Q: What does r2SCAN+rVV10 give for a slab model of the monoclinic HfO$_2$ (111) surface (P21/c, free-standing, 5 cation layers) (with 1 adsorbed H$_2$O per face in a 49 Å² surface unit cell) (remark: not checked against measurements; sensitive to the arrangement of H)?
A: The absolute vacuum-level difference between the two surfaces is 0.00 eV and the ionisation energy change ΔIE from the bare film (bulk band-edge reference, two-face average) is -0.24 eV.

Q: What does LDA on r2SCAN+rVV10 geometries give for a free-standing (001) film of 6 cation layers cut from non-polar orthorhombic (Pbcn) Hf0.5Zr0.5O2 (indexed on a 5.0 × 5.7 × 5.2 Å cell, Hf and Zr in alternate planes, with 2 H2O taken up on each face per 28 Å² cell) (remark: not checked against measurements; sensitive to the arrangement of H)?
A: The absolute vacuum-level difference between the two surfaces is 0.01 eV.

Task: estimate the PBEsol on r2SCAN+rVV10 geometries result for a freestanding (210)-oriented film of rocksalt MgO (Fm-3m, 16 cation layers thick) (2×1 slab model with a 39 Å² cross section, 4 H$_2$O added to each of its two faces) (remark: not checked against measurements; sensitive to the arrangement of H).
Answer: absolute vacuum-level difference between the two surfaces 0.00 eV

Q: What does PBEsol on r2SCAN+rVV10 geometries give for a free-standing (-111) film of 5 cation layers cut from monoclinic (P21/c) ZrO2 (with 3 H2O taken up on each face per 44 Å² cell) (remark: not checked against measurements; sensitive to the arrangement of H)?
A: The absolute vacuum-level difference between the two surfaces is 0.00 eV.

Q: What does PBEsol on r2SCAN+rVV10 geometries give for a free-standing (101) film of 6 cation layers cut from rutile (P42/mnm) TiO2 (2×1 cell, with 2 HCl taken up on each face per 50 Å² cell) (remark: not checked against measurements; sensitive to the arrangement of H)?
A: The absolute vacuum-level difference between the two surfaces is 0.00 eV.

Q: What does PBEsol on r2SCAN+rVV10 geometries give for an unsupported ultrathin film of alpha-phase Al$_2$O$_3$ (corundum, R$\bar{3}$c) consisting of 8 cation layers parallel to (0001) (hkl in the 4.8 × 4.8 × 13.0 Å cell setting, NH-for-O substitution at 1 per 20 Å² on each face) (remark: not checked against measurements; sensitive to the arrangement of H)?
A: The absolute vacuum-level difference between the two surfaces is 0.00 eV.

Task: estimate the r2SCAN+rVV10 result for an unsupported (110) thin film of fluorite-structured CeO$_2$ (Fm-3m) with 8 cation layers (with 1 adsorbed NH$_3$ per face in a 42 Å² surface unit cell) (remark: not checked against measurements; sensitive to the arrangement of H).
Answer: absolute vacuum-level difference between the two surfaces 0.00 eV and ionisation energy change ΔIE from the bare film (bulk band-edge reference, two-face average) -0.62 eV

Task: estimate the LDA on r2SCAN+rVV10 geometries result for a freestanding (110)-oriented rutile GeO$_2$ (P42/mnm) film 4 cation layers thick (2×1 slab model with a 36 Å² cross section, 4 H$_2$O added to each of its two faces) (remark: not checked against measurements; some molecules are loosely bound and turn easily; sensitive to the arrangement of H).
Answer: absolute vacuum-level difference between the two surfaces 0.01 eV

Task: estimate the r2SCAN+rVV10 result for a free-standing (11-20) film of 6 cation layers cut from α (corundum, R-3c) Ga2O3 (indexed on a 5.0 × 5.0 × 13.4 Å cell, with 4 H2O taken up on each face per 39 Å² cell) (remark: not checked against measurements; some molecules are loosely bound and turn easily; sensitive to the arrangement of H).
Answer: absolute vacuum-level difference between the two surfaces 0.03 eV and ionisation energy change ΔIE from the bare film (bulk band-edge reference, two-face average) -1.04 eV

Q: What does PBEsol on r2SCAN+rVV10 geometries give for a (10$\bar{1}$0) slab in vacuum with 6 cation layers cleaved from bulk wurtzite GaN (space group P6_3mc) (2×1 slab model with a 33 Å² cross section, 3 H$_2$O added to each of its two faces) (remark: not checked against measurements; some molecules are loosely bound and turn easily; sensitive to the arrangement of H)?
A: The absolute vacuum-level difference between the two surfaces is 0.00 eV.

Q: What does PBEsol on r2SCAN+rVV10 geometries give for a freestanding (101)-oriented rutile SnO$_2$ (P42/mnm) film 6 cation layers thick (with 1 adsorbed NH$_3$ per face in a 27 Å² surface unit cell) (remark: not checked against measurements; sensitive to the arrangement of H)?
A: The absolute vacuum-level difference between the two surfaces is 0.00 eV.